{"compound": "Zn₁₂Sm", "space_group": "I4/mmm", "system": "neutral zinc vacancy, 8f site at (0.25, 0.25, 0.25), Zn-rich conditions", "method": "r2SCAN", "E_f (unrelaxed) [eV]": 1.07}
{"compound": "Al₂₁Pd₈", "space_group": "I4₁/a", "system": "neutral palladium vacancy, 16f site at (0.1, 0.46, 0.67), Pd-rich conditions", "method": "r2SCAN", "E_f (unrelaxed) [eV]": 3.32, "change in net magnetic moment [μ_B]": 0.0}
{"compound": "GAG garnet", "system": "neutral aluminum vacancy, Wyckoff position 24d at (0.38, 0, 0.25), in the Al-rich limit", "method": "r2SCAN", "E_f (unrelaxed) [eV]": 13.17, "change in net magnetic moment [μ_B]": 1}
{"compound": "AgMgGd", "space_group": "P6̄2m", "system": "neutral magnesium vacancy, Mg-rich", "method": "r2SCAN", "remark": "ends as Ag on Mg's site beside a vacancy of Ag", "E_f (unrelaxed) [eV]": 1.57, "change in net magnetic moment [μ_B]": 0.3}
{"compound": "Al₁₀V", "space_group": "Fd3̄m", "system": "neutral aluminum vacancy, Wyckoff position 16d at (0.5, 0.5, 0.5), in the Al-rich limit", "method": "r2SCAN", "E_f (unrelaxed) [eV]": 0.89, "change in net magnetic moment [μ_B]": 0.0}
{"compound": "brownmillerite-type GaMnCa₂O₅", "space_group": "Ima2", "system": "neutral manganese vacancy, Mn-rich", "method": "r2SCAN+U", "E_f (unrelaxed) [eV]": 7.68, "change in net magnetic moment [μ_B]": -7}
{"compound": "Pd₇Se₄", "space_group": "P2₁2₁2", "system": "neutral selenium vacancy, Wyckoff 2a, (x, y, z) = (0, 0, 0.67), Se-rich chemical potentials", "method": "r2SCAN", "E_f (unrelaxed) [eV]": 2.25, "change in net magnetic moment [μ_B]": 0.0}
{"compound": "Nb₄FeS₈", "space_group": "P6₃/mmc", "system": "neutral iron vacancy, Fe-rich", "method": "r2SCAN", "E_f (unrelaxed) [eV]": 1.32, "change in net magnetic moment [μ_B]": 2.6}
{"compound": "ZrNb3O6", "space_group": "R-3", "system": "neutral O vacancy, site 18f at 0.02 0.2 0.67, O-rich", "method": "r2SCAN", "E_f (unrelaxed) [eV]": 6.27, "change in net magnetic moment [μ_B]": 0.0}
{"compound": "SnSc₃B", "space_group": "Pm3̄m", "system": "neutral scandium vacancy, Sc-rich", "method": "r2SCAN", "E_f (unrelaxed) [eV]": 4.41, "change in net magnetic moment [μ_B]": 0.0}
{"compound": "W₂Se₃S", "space_group": "P6̄m2", "system": "neutral sulfur vacancy, S-rich", "method": "r2SCAN+rVV10", "E_f (unrelaxed) [eV]": 3.87, "change in net magnetic moment [μ_B]": 0.0}
{"compound": "RhCa₂", "space_group": "Fm3̄m", "system": "neutral calcium vacancy, Ca-rich", "method": "r2SCAN", "E_f (unrelaxed) [eV]": 2.54, "change in net magnetic moment [μ_B]": 0.1}
{"compound": "YPd3S4", "space_group": "Pm-3n", "system": "neutral Y vacancy, Y-rich", "method": "r2SCAN", "E_f (unrelaxed) [eV]": 5.56, "change in net magnetic moment [μ_B]": 0.0}
{"compound": "rhombohedral yttrium oxyfluoride", "system": "neutral yttrium vacancy, Y-rich", "method": "r2SCAN", "E_f (unrelaxed) [eV]": 16.14, "change in net magnetic moment [μ_B]": 1}
{"compound": "Y₅Si₂Bi", "space_group": "I4/mcm", "system": "neutral yttrium vacancy, 4c site (0, 0, 0), under Y-rich conditions", "method": "r2SCAN", "E_f (unrelaxed) [eV]": 1.97, "change in net magnetic moment [μ_B]": -2.9}
{"compound": "PdAs2", "space_group": "Pa-3", "system": "neutral As vacancy, As-rich", "method": "r2SCAN", "E_f (unrelaxed) [eV]": 2.41, "change in net magnetic moment [μ_B]": 0.0}
{"compound": "InAg₂Mg", "space_group": "Fm3̄m", "system": "neutral indium vacancy, In-rich", "method": "r2SCAN", "remark": "ends as Ag on In's site beside a vacancy of Ag", "E_f (unrelaxed) [eV]": 1.21, "change in net magnetic moment [μ_B]": 0.0}
{"compound": "Ga₇InO₁₂", "space_group": "P1̄", "system": "neutral gallium vacancy, 2i site at (0.42, 0.41, 0.79), Ga-rich conditions", "method": "r2SCAN", "E_f (unrelaxed) [eV]": 10.28, "change in net magnetic moment [μ_B]": 1}
{"compound": "Mo₃BaTe₃", "space_group": "P6₃/m", "system": "neutral tellurium vacancy, Te-rich", "method": "r2SCAN+rVV10", "E_f (unrelaxed) [eV]": 3.28, "change in net magnetic moment [μ_B]": 0.0}
{"compound": "Ti₇HfBa₈O₂₄", "space_group": "I4mm", "system": "neutral barium vacancy, 8c site (0.25, 0.25, 0.25), under Ba-rich conditions", "method": "r2SCAN", "E_f (unrelaxed) [eV]": 10.32, "change in net magnetic moment [μ_B]": 0.0}
{"compound": "HfNiSi", "space_group": "Pnma", "system": "neutral Ni vacancy, Ni-rich", "method": "r2SCAN", "E_f (unrelaxed) [eV]": 2.50, "change in net magnetic moment [μ_B]": 0.0}
{"compound": "layered perovskite distrontium ruthenate", "space_group": "I4/mmm", "system": "neutral oxygen vacancy, 4c site (0, 0.5, 0), under O-rich conditions", "method": "r2SCAN", "E_f (unrelaxed) [eV]": 4.43, "change in net magnetic moment [μ_B]": 0.9}
{"compound": "BaP₂", "space_group": "P2₁/c", "system": "neutral barium vacancy, Wyckoff 2a, (x, y, z) = (0, 0, 0), Ba-rich chemical potentials", "method": "r2SCAN+rVV10", "E_f (unrelaxed) [eV]": 4.41, "change in net magnetic moment [μ_B]": 0.0}
{"compound": "Nb3Te4", "space_group": "P63/m", "system": "neutral Nb vacancy, Nb-rich", "method": "r2SCAN+rVV10", "E_f (unrelaxed) [eV]": 1.83, "change in net magnetic moment [μ_B]": 0.0}